First-principles data

cubic AlAs (aluminum arsenide) [F-43m], substitutional Sc on the Al site at the (111) intrinsic stacking fault, charge 0
functional: r²SCAN
remark: not checked against measurements
ΔE_seg (site adjacent to the fault plane, nearest position, negative = segregation favored): -0.081 eV
change in fault energy per 1% of sites, estimated for a dilute random solid solution: -1.6 mJ/m²

Ni(CH2CHCH)/NiAl(110) adsorption system (Al/Ni-terminated, 6.4 Al(CH3)/nm² preadsorbed), 0.94 nm² cell
functional: rev-vdW-DF2
remark: the layer rearranges into a higher form than its reference, and a lower one may exist; an adsorbed state may be short-lived
longest intra-adsorbate C-C bond length: 1.45 Å